Computed values

formula	space group	system	functional	static dielectric constant
Rb3RhH6	Fm-3m	-2.4% uniaxial strain along [110], other dimensions held	PBEsol	7.9